Simulation summary

B3PW91 predicts that Cs₃SbTe₃ in No. 160 has a computed VBM–CBM gap of 2.33 eV.
TM predicts that IrPd₇ in No. 225 has an atomic volume of 14.6 A^3/atom.